Calculations on YAl₃ (Fm3̄m, cubic) with PBEsol (remark: without LO-TO splitting) yield a highest zone-center phonon frequency of 256 cm-1.